Calculated properties

We ran r2SCAN on BaMnP2 (P21/m) and found that its V/N is 23 A^3/atom.
We ran r²SCAN+rVV10 on O2 Se1 (Ibam) and found that its G is 12 GPa and its Young's modulus (Y) is 31 GPa.
When CsCuF4 (P4/nmm) is calculated with r2SCAN, the ρ is 4.82 g/cc and the atomisation energy per atom is 3.51 eV atom⁻¹.
When Fe2 O6 Sr3 (Imm2) is calculated with r²SCAN+U (remark: the magnetic order is undecided), the max. atomic moment is 3.71 μB, the magnetisation μ<sub>0M</sub> is 0.62 T, the magnitude of the spin polarisation P at the Fermi energy is 100 % and the energy of the lowest non-ferromagnetic order relative to the ferromagnetic state is 0.5 meV per magnetic atom.